[SCAN+rVV10] CuCoNiO4 in Imma, neutral Cu vacancy, 28-atom cell (remark: doubtful: the cells may be in different spin or electronic states, so their differences needn't come from the stated change): computed energy gap between occupied and unoccupied states = 0.000 eV
[HSE12] In2Al4N5As in P3m1: computed energy gap between occupied and unoccupied states = 0.000 eV
[PBEsol] HP3-SiS2, Se-on-Si substitution, 1 in 8: computed energy gap between occupied and unoccupied states = 0.786 eV
[rev-vdW-DF2] Cu2HgSiSTe3 in Cm, Sb-on-Te substitution (site 1 of 2), 1 in 12: computed energy gap between occupied and unoccupied states = 0.000 eV
[LC-ωPBE] Ba2Bi2Se5 in P-3m1, neutral Ba vacancy, 36-atom cell: computed energy gap between occupied and unoccupied states = 2.955 eV
[HSE06] stannite-type Cu2CdGeTe4, Ni-on-Cd substitution, 1 in 4 (remark: doubtful: the moment doesn't fit the electron count, so bands are partly filled on this k-mesh): computed energy gap between occupied and unoccupied states = 0.000 eV, total spin moment per cell = 1.448 Bohr magnetons, largest atomic spin magnetic moment = 1.015 Bohr magnetons
[BEEF-vdW] stannite-type Cu2HgSnSe4: computed energy gap between occupied and unoccupied states = 0.000 eV
[LDA] HfS3 in P21/m, Re-on-Hf substitution, 1 in 8: computed energy gap between occupied and unoccupied states = 0.000 eV
[r²SCAN+rVV10] HfZrSSe3 in P3m1, neutral O interstitial, 48-atom cell: computed energy gap between occupied and unoccupied states = 0.142 eV
[BEEF-vdW] ordered HfS1.6Se0.4 in P3m1, N-on-S substitution (site 6 of 8), 1 in 24: computed energy gap between occupied and unoccupied states = 0.000 eV
[RS-DDH] Zn2SeMoO7 in P21, N-on-O substitution (site 6 of 7), 1 in 28: computed energy gap between occupied and unoccupied states = 3.417 eV, total spin moment per cell = 1 Bohr magnetons, largest atomic spin magnetic moment = 0.650 Bohr magnetons
[SOGGA11] Al6Ge5 in R-3c, C substituting for Al, 8.33% C: computed energy gap between occupied and unoccupied states = 0.000 eV
[HSE06] BaLa2FeS5 in I4/mcm, neutral Fe vacancy, 36-atom cell: computed energy gap between occupied and unoccupied states = 1.039 eV, total spin moment per cell = 14 Bohr magnetons, largest atomic spin magnetic moment = 3.822 Bohr magnetons
[HSE06] In3Al3N5P in Cm, Si-on-Al substitution (site 2 of 3), 1 in 9: computed energy gap between occupied and unoccupied states = 0.000 eV
[HISS] MgSiO3 post-perovskite in Cmcm, C-on-O substitution (site 2 of 2), 1 in 36: computed energy gap between occupied and unoccupied states = 4.320 eV
[PBEsol] PtNiC6N6 in Fm-3m, neutral N vacancy, 28-atom cell: computed energy gap between occupied and unoccupied states = 0.089 eV